DFT results

Zn2InSbO6 (space group R3) by HSE06 hybrid DFT => optical dielectric constant 4.02, refractive index n 2.01, refractive index anisotropy (Δn) 0.033, reflectance in the transparent region below the gap 0.112, electronic polarizability α_e 13.6 Å³ per formula unit
Ba3SrSi2 (space group Pmc21) by r2SCAN meta-GGA => vibrational Helmholtz free energy at 50 K 18 meV atom⁻¹, vibrational Helmholtz free energy at 100 K 10 meV atom⁻¹, vibrational Helmholtz free energy at 200 K -20 meV atom⁻¹, vibrational Helmholtz free energy at 298 K -62 meV atom⁻¹, vibrational Helmholtz free energy at 600 K -236 meV atom⁻¹, vibrational Helmholtz free energy at 1000 K -525 meV atom⁻¹
SrHg₂O₂Cl₂ (space group P2₁/c), at a temperature of 300 K by r2SCAN meta-GGA => median free path ℓ of the phonons that carry heat 23 nm, median phonon group velocity (heat-carrying modes) 1.5 km s⁻¹, median phonon lifetime (heat-carrying modes) 14 ps
K₂SrP₄O₁₂ (space group I-4), at a temperature of 600 K by r2SCAN meta-GGA => third-order anharmonic force in classically sampled thermal configurations as a percent of the harmonic force 19, percent of heat-carrying phonon scattering due to four-phonon processes 23, coherence contribution to lattice thermal conductivity in percent 50
LaPtIn (space group P-62m) by r2SCAN meta-GGA => electron-phonon resistivity at 300 K 68.0 micro-ohm cm
Sr₂TaN₃ (space group Cmc2₁) by r2SCAN meta-GGA (remark: without LO-TO splitting) => highest optical phonon frequency at Γ 885 cm-1
YBiSe3 (space group R3m), at 300 K by r2SCAN+rVV10 => median heat-carrier speed in the least thermally conductive direction 1.4 km s⁻¹, median relaxation time of heat-carrying phonons along the lowest-κ direction 120 ps
kyanite (Al₂SiO₅) (space group P-1) by r2SCAN meta-GGA => conduction-band Fröhlich electron–phonon coupling constant 1.64, polaron binding energy for electrons 174 meV, electron polaron effective mass 0.57 m_e, Fröhlich polaron coupling constant for holes 4.20, E_b (hole polaron) 463 meV, hole-polaron mass m_pol 8.1 m_e
AsSe2 (space group C2) by r2SCAN+rVV10 and r2SCAN => elastic modulus c46 -3.7 GPa
LaCu₃Rh₄O₁₂ (space group Im-3) by r2SCAN meta-GGA => average on-site force constant of La 160 N/m, average on-site force constant of Cu 317 N/m, average on-site force constant of Rh 427 N/m, average on-site force constant of O 225 N/m
GeSi₂Se₆ (space group C2/c) by r2SCAN+rVV10 => rms displacement of Se along the a axis at 298 K 0.121 Å, RMS atomic displacement (Se, b axis, 298 K) 0.124 Å, u_rms of Se along c at 298 K 0.120 Å
Ga₂SnSe₄ (space group Cccm), conduction-band electrons by HSE06 + SOC => peak τ-scaled power factor σS²/τ at room temperature 15 ×10¹⁰ W/(m K² s), peak τ-scaled power factor σS²/τ at 600 K 38 ×10¹⁰ W/(m K² s), peak τ-scaled power factor σS²/τ at 900 K 52 ×10¹⁰ W/(m K² s)
Sr₂MgH₆ (space group P-3m1), conduction-band electrons by HSE06 + SOC => peak τ-scaled power factor σS²/τ at room temperature 19 ×10¹⁰ W/(m K² s), peak τ-scaled power factor σS²/τ at 600 K 53 ×10¹⁰ W/(m K² s), peak τ-scaled power factor σS²/τ at 900 K 92 ×10¹⁰ W/(m K² s)
Bi₇Ta₃O₁₈ (space group P1) by r2SCAN meta-GGA (remark: signs depend on the cell's orientation) => piezoelectric stress coefficient e11 0.13 C/m2, piezoelectric stress coefficient e12 -0.15 C/m2, piezoelectric stress coefficient e13 0.53 C/m2, piezoelectric stress coefficient e14 -0.12 C/m2, piezoelectric stress coefficient e15 0.55 C/m2, piezoelectric stress coefficient e16 0.82 C/m2
MgCd₃Te₄ (space group P-43m), p-type carriers by HSE06 + SOC => Seebeck coefficient S at T = 900 K and doping concentration 1e+18 cm⁻³ 639 μV K⁻¹, Seebeck coefficient S at T = 900 K and doping concentration 1e+19 cm⁻³ 441 μV K⁻¹, Seebeck coefficient S at T = 900 K and doping concentration 1e+20 cm⁻³ 250 μV K⁻¹, Seebeck coefficient S at T = 900 K and doping concentration 1e+21 cm⁻³ 99 μV K⁻¹
AgHgPS₄ (space group Pc), p-type carriers by HSE06 + SOC => Seebeck coefficient S at T = 900 K and doping concentration 1e+18 cm⁻³ 687 μV K⁻¹, Seebeck coefficient S at T = 900 K and doping concentration 1e+19 cm⁻³ 489 μV K⁻¹, Seebeck coefficient S at T = 900 K and doping concentration 1e+20 cm⁻³ 296 μV K⁻¹, Seebeck coefficient S at T = 900 K and doping concentration 1e+21 cm⁻³ 129 μV K⁻¹